| Formula | Space group | System | Theory | Remark | Result |
|---|---|---|---|---|---|
| gallium nitride | - | cadmium substitutional on gallium, net spin 1 μB at charge 0 and 0 μB at charge -1 | DD-r²SCAN | from an extrapolated curve; such values missed their lab check | relaxation energy in charge state 0, from the equilibrium geometry of charge state -1 0.37 eV; S (q = 0, from the q = -1 geometry) 8.8 |
| magnesium oxide | - | titanium substitutional on magnesium adjacent to a boron substitutional on magnesium, charge +2, C1 but nearly Cs symmetry, local vibrational mode: the 4th highest of 4 | r2SCAN | - | fraction of the mode's kinetic energy localized on the defect's B atom 0.57; fractional contribution to the mode's kinetic energy from the largest contributor of 3 oxygen atoms 1.41 Å from the defect's boron 0.08; proportion of the vibrational mode's kinetic energy carried by an O neighbour 1.41 Å away from the B of the defect (2nd greatest share of 3 such neighbours) 0.08; proportion of the vibrational mode's kinetic energy carried by an O neighbour 1.41 Å away from the B of the defect (3rd greatest share of 3 such neighbours) 0.08; angle of the mode eigenvector to a ⟨111⟩ axis at the defect's boron atom 0 degrees |
| hexagonal osmium | P6₃/mmc | freestanding [21̄1̄0]-oriented nanowire, 0.44 nm in diameter,, 3 atoms per repeat | RPBE on rescaled r²SCAN geometries | - | g(E_F), electronic density of states per atom at the Fermi level 0.788 states/(eV atom) |
| the gas-phase dissociative ionization e⁻ + SiHF → SiF + H⁺ + 2 e⁻ | - | - | B2GP-PLYP-D3(BJ)//ωB97X-D3(BJ) | not checked against measurements | thermochemical reaction threshold ΔE(0 K) 16.63 eV |
| corundum-type gallium oxide | - | antimony substitutional on gallium, charge +2, no free-carrier scattering, 1e20 defects/cm³, averaged over directions | PBEsol (partly with r²SCAN force constants) + T-matrix and Boltzmann transport | the same calculation in r2SCAN missed its lab check on dopants that give free carriers; the defect's scattering is probably a little low | phonon thermal conductivity at 200 K 23.5 W/mK; phonon thermal conductivity at 400 K 10.4 W/mK; phonon thermal conductivity at 600 K 6.86 W/mK |
| zeta-niobium pentoxide | - | tungsten substitutional on niobium | HSE06 | a lower state may be missing | photoluminescence linewidth at 300 K for recombination of a valence-band hole with the defect in charge state 0 0.69 eV |
| reaction tmm* → CH2C(CH)CH2* + H* on Ru(10-15) | - | tmm: trimethylenemethane | rev-vdW-DF2 | - | stretched C-H bond length in the TS geometry (bond breaking) 1.66 Å; TS imaginary mode frequency with a frozen slab (absolute value) 814 cm-1; total net Bader charge of the adsorbed species in the TS geometry -0.62 e; ZPE(TS) − ZPE(reactant state) -0.19 eV |
| the gas-phase reaction GeCl3(NEtMe) → GeHCl3 + MeN=CHMe | - | - | ωB97M-V//PBE0-D3(BJ) in PySCF | not checked against measurements | enthalpy of activation at 298 K (one step) 268.3 kJ/mol |
| gaseous NiO | - | name: nickel monoxide | PBE0-D3(BJ)//ωB97X-D3(BJ) | not checked against measurements | electron affinity at the fixed neutral geometry 1.44 eV |
| SiO₂ (amorphous, Si:OH = 6:1, model formula Si₃₆O₇₅H₆) | - | one CH4 molecule, at one cell's bottleneck, in a ring of 7 Si and 7 O atoms, centred 2.1 Å from the nearest atom of the undisturbed glass, closest contact H to O 2.04 Å | r²SCAN+rVV10 | the glass is a bond-switching model; counted from a lower form of the glass; a lower path may be missing | length of the diffusive jump over the energy barrier 4.4 Å; max. net displacement of a matrix atom in the diffusion jump 0.7 Å; E_TS − E(shallower site) for that single hop at coarser settings 0.69 eV; ΔE‡ for that one hop from the deeper to the shallower site (coarser settings) 1.77 eV |
| wurtzite GaN(0001) capacitor with Zr(0001) electrodes under short-circuit boundary conditions | - | 8 cation planes thick, hcp Zr strained to fit the film, single domain, planes counted from the interface that the polarization points away from | r²SCAN+rVV10 | not checked against measurements; an electrode reconstructed; an interface reacted | avg. cation Bader charge, cation plane no. 7 1.25 e; avg. cation Bader charge, cation plane no. 8 -0.61 e |
| A15 Mo3Al | Pm-3n | - | r2SCAN | not checked against measurements | total Fermi surface area, summed over both spins 21.2 Å⁻²; average carrier speed at the Fermi level 5.21 ×10⁵ m/s; g(E_F), electronic density of states per atom at the Fermi level 0.417 states/(eV atom) |
| sinoite (disilicon dinitride oxide) | - | molybdenum substitutional on silicon | DD-RSH-CAM | - | shortest Mo–O bond length, q = +2 1.77 Å; off-center displacement of Mo (charge state +2) 0.05 Å; shortest Mo–O bond length, q = +1 1.80 Å; off-center displacement of Mo (charge state +1) 0.11 Å; shortest Mo–O bond length, q = 0 1.83 Å; off-center displacement of Mo (charge state 0) 0.22 Å |
| a-Al₂O₃ (7.2 OH/nm²) | - | reaction O-[C4H12NSi]* + MoCl5 → O-MoCl4* + [C4H12NSi]Cl at a full inhibitor layer of bis(dimethylamino)dimethylsilane (bound by SiMe2(NMe2)2 + H* → SiC4H12N* + C2H7N; 1.8 per nm²), 1.11 nm² cell | r²SCAN+rVV10 | not checked against measurements; one patch of a glass that a learned potential made; other bonds change too; the slab has a lower form | reaction energy from the separated reactants to the adsorbed products -1.20 eV; ΔE_r for non-interacting reactants going to non-interacting products -0.78 eV |
| Al substituting for Co at the Σ11 (113)[1-10] symmetric tilt grain boundary in fluorite CoSi2 | - | 2.13 solute atoms per nm² | r2SCAN | - | closest Al-Si approach 2.48 Å; closest Al-Co approach 2.52 Å; segregation-induced normal expansion of the grain boundary, relative to the undecorated boundary 0.17 Å |
| H-precovered 4H-SiC(0001̄) surface with bilayer steps, bare only where the reaction needs open sites | - | reaction AlCl3(g) → AlCl2* + Cl* (dissociative adsorption; AlCl2 goes to the Si atom and Cl to the C atom) at an atom of a step's edge and a top atom bonded to it (bare Si and bare C), 2.62 nm² cell | r²SCAN+rVV10 | - | Al-Si internuclear distance across the new bond in the optimized product structure 2.45 Å; Cl-C internuclear distance across the new bond in the optimized product structure 1.85 Å |